We ran rev-vdW-DF2 on GaGe$_2$InTe$_5$ (P3m1) and found that its density of states within about 0.2 eV of the Fermi energy is 0.351 states/eV per atom.